DFT results

crystal & space group & functional & result \\
\hline
rhombohedral Zr$_2$IrRh$_3$ & R$\bar{3}$m & PET-OMat-S (machine-learned potential) & shear modulus (Hill average) 92.28 GPa; Young's modulus (Hill average) 240.8 GPa; elastic constant C11 336.0 GPa; elastic constant C12 145.0 GPa; elastic constant C13 132.0 GPa; elastic constant C33 362.9 GPa \\
Cd3Hg3TeS3Se2 & Cm & SevenNet-l3i5 (machine-learned potential) & shear modulus (Hill average) 13.58 GPa; Young's modulus (Hill average) 37.09 GPa; Poisson's ratio (Hill average) 0.365; longitudinal speed of sound in a polycrystal 3.205 km/s; transverse speed of sound in a polycrystal 1.477 km/s; elastic Debye temperature 160.6 K \\
tetragonal CaIn$_2$Se$_4$ & P$\bar{4}$2m & DFT-PBEsol & shear modulus (Hill average) 5.39 GPa; Young's modulus (Hill average) 15.12 GPa; elastic constant C11 36.01 GPa; elastic constant C12 33.07 GPa; elastic constant C13 17.92 GPa \\
monoclinic GaAl$_7$P$_2$As$_6$ & Pm & PET-OMAD-S (machine-learned potential) & shear modulus (Hill average) 37.09 GPa; Young's modulus (Hill average) 94.63 GPa; Poisson's ratio (Hill average) 0.276; Vickers hardness (empirical estimate) 5.600 GPa; longitudinal speed of sound in a polycrystal 5.772 km/s; transverse speed of sound in a polycrystal 3.212 km/s \\
cubic Mn$_2$CuCd & F$\bar{4}$3m & PET-OMat-S (machine-learned potential) & shear modulus (Hill average) 25.91 GPa; Young's modulus (Hill average) 70.52 GPa; elastic constant C11 90.11 GPa; elastic constant C12 81.80 GPa; elastic constant C44 67.73 GPa; Poisson's ratio (Hill average) 0.361 \\
orthorhombic V$_3$Mo$_{13}$ & Amm2 & PET-MAD-S 1.6 (machine-learned potential) & shear modulus (Hill average) 95.90 GPa; Young's modulus (Hill average) 244.5 GPa; Poisson's ratio (Hill average) 0.275; longitudinal speed of sound in a polycrystal 5.686 km/s; transverse speed of sound in a polycrystal 3.170 km/s; elastic Debye temperature 423.9 K \\
orthorhombic FeCoPtNi & Pmmm & MACE-MPA-0 (machine-learned potential) & shear modulus (Hill average) 101.9 GPa; Young's modulus (Hill average) 262.5 GPa; Poisson's ratio (Hill average) 0.288; longitudinal speed of sound in a polycrystal 5.308 km/s; transverse speed of sound in a polycrystal 2.898 km/s; elastic Debye temperature 413.4 K \\
Mg4Cd4Te3SSe4 & P1 & PET-OMat-S (machine-learned potential) & shear modulus (Hill average) 16.80 GPa; Young's modulus (Hill average) 42.61 GPa; Poisson's ratio (Hill average) 0.268; longitudinal speed of sound in a polycrystal 3.136 km/s; transverse speed of sound in a polycrystal 1.765 km/s; elastic Debye temperature 201.1 K \\